Computed values

triclinic ScBiTe3 (space group P-1); SevenNet-l3i5 (machine-learned potential) (remark: without LO-TO splitting); highest phonon wavenumber at q = 0 (without LO–TO splitting) 214 1/cm
rhombohedral K5H4Br (space group R-3m); PET-MAD-S 1.6 (machine-learned potential); bulk modulus 14 GPa